Simulation summary

3C-silicon carbide in F4̄3m / SevenNet-l3i5+D3(BJ) (machine-learned potential) / structural energy difference relative to the P3m1 form -2.16 meV atom⁻¹